Cs$_2$ZrF$_6$ (10$\bar{1}$0) in P$\bar{3}$m1
functional: r2SCAN
surface energy per unit area: 0.19 J/m^2

ThCu2Sn in P63/mmc, (11-20) surface
functional: r2SCAN
surface energy per unit area: 1.44 J/m^2

Ni$_6$AlGe (001) in P4/mmm
functional: r2SCAN
surface energy per unit area: 2.23 J/m^2

Au$_2$O$_3$ (001) in Fdd2
functional: r2SCAN
remark: may be polar
surface energy per unit area: 0.96 J/m^2